DFT results

| formula | symmetry | case | theory | remark | result |
|---|---|---|---|---|---|
| Sn2Cu3Rh6Si | No. 71 | - | PET-OMat-S (machine-learned potential) | - | formation enthalpy -0.4 eV atom⁻¹ |
| TaLaN2O | No. 26 | - | PBEsol | - | average electron effective mass 0.52 m0 |
| RbBC | No. 194 | - | LDA | - | bulk modulus B0 130 GPa |
| Mg2Zn2S3Se | Pm | +1.6% uniaxial strain along [010] | PBEsol | - | minimum optical phonon frequency ω_min at the Γ point (imaginary modes negative) 63.56 cm⁻¹; mean high-frequency relative permittivity 5.262; directionally averaged long-wavelength refractive index 2.294 |
| Rb2SeCl4I2 | No. 87 | - | PBEsol | - | minimum optical phonon frequency ω_min at the Γ point (imaginary modes negative) 13.74 cm⁻¹; mean high-frequency relative permittivity 4.787; directionally averaged long-wavelength refractive index 2.188; signed birefringence (nε − nω) 0.446 |
| In4Pd3Ir | No. 123 | - | PBEsol | - | cell volume per atom 17 Å³/atom |
| MnTeF | No. 156 | lattice parameters set to MnSeF values | r²SCAN+rVV10 | - | minimum optical phonon frequency ω_min at the Γ point (imaginary modes negative) 118.9 cm⁻¹ |
| Sn3CuBa | No. 107 | - | BEEF-vdW | - | cell volume per atom 28 Å³/atom |
| CdBeO2 | No. 122 | 4.5 GPa | TPSSh | - | computed direct band gap 2.460 eV |
| W2Mo3 | I4/mmm | - | r²SCAN+D3(BJ)+SOC | - | cell volume per atom 16 Å³/atom |
| SnIrHfLi | No. 216 | - | HSE06 | - | computed direct band gap 2.925 eV |
| K2HfRuO6 | Fm-3m | - | HSE06 | doubtful: it includes the strain energy of another functional's geometry | formation enthalpy -1.9 eV atom⁻¹ |